Compound  Symmetry  System  measured  Theory  Remark  Result
Ti2GaAl  Pmmm  -  -  PBE  -  ΔH_f -0.43 eV per atom
2H-GaCuO₂(101̄0) surface  P6₃/mmc  5.2 Å thick layer  -  PBE  -  mean nearest-neighbour (NN) spacing 1.878 Å; film thickness measured between the outermost atomic centers 4.296 Å; minimum interatomic distance 1.856 Å
B3 BeS(110) surface  -  5.2 Å thick layer  -  WC  doubtful: it includes the strain energy of another functional's geometry  surface formation energy 0.97 J m⁻²
AlInGaB3N3P3  P3  -  -  HSEsol  -  calculated energy gap 1.31 eV
LiOH  P4/nmm  nanosheet, 2-layer  -  PBEsol+D3(BJ)  -  cleavage energy 0.57 J m⁻²
B1 PbTe(110) surface  -  18.2 Å thick layer  -  PBE  doubtful: it includes the strain energy of another functional's geometry  surface formation energy 0.31 J m⁻²
TaNb2BiO10  Amm2  Mo substituting for Nb (site 1 of 2), 1 in 4  -  LDA  -  calculated largest E_g near the Fermi energy 0.750 eV; calculated E_LUMO − E_HOMO 0.000 eV
TaWS4  P-6m2  neutral S vacancy (next to 3 W), 24-atom cell  -  optB88-vdW  -  density of electronic states g(E) within roughly 0.4 eV on either side of the Fermi level 0.419 states/eV per atom
ZnSiN2  P3m1  (11-20) surface, 9.1 Å film  -  PBEsol  -  mean nearest-neighbour (NN) spacing 1.763 Å; film thickness measured between the outermost atomic centers 8.269 Å; minimum interatomic distance 1.638 Å
beta-Si3N4  P63/m  C substituting for N (site 2 of 2), 1 in 16  undoped Si3N4 (amorphous): band gap = 5.0 eV (298 K)  HSE06@PBE  -  calculated largest E_g near the Fermi energy 2.428 eV; calculated E_LUMO − E_HOMO 1.716 eV; net μ_spin per cell 1 μ_B; maximum site-projected spin moment 0.228 μ_B
LaCeB₄C₄  P4/m  -  -  LAK  doubtful: it includes the strain energy of another functional's geometry  mixing energy relative to CeB₂C₂ and LaB₂C₂ in the P4/mbm structure 32.57 meV per atom
Zr3NbN4  Cmmm  neutral Zr vacancy (site 1 of 2), 32-atom cell, from the pure elements  -  r2SCAN+rVV10  doubtful: it includes the strain energy of another functional's geometry  formation energy 2.38 eV
ordered MoSe₀.₂₅Te₁.₇₅  P3m1  As at the Te position (site 3 of 7), site fraction 1/21  -  rev-vdW-DF2  -  substitutional energy 0.58 eV
Pt₂SSe₂Te  P3m1  nanosheet, 1-layer slab  -  LDA  doubtful: it includes the strain energy of another functional's geometry  ΔH_f -0.25 eV per atom
Pb₃Hf₂TiO₉  P3m1  -  -  PBEsol  -  density ρ 9.643 g/cc; mean nearest-neighbour (NN) spacing 2.077 Å; lattice parameter along the a axis 5.724 Å; c lattice constant 7.104 Å; Hf–neighbour distance averaged over the 6 closest atoms 2.072 Å
CoPt₂Ni  Pmmm  -  -  PBE  -  bulk elastic modulus 219 GPa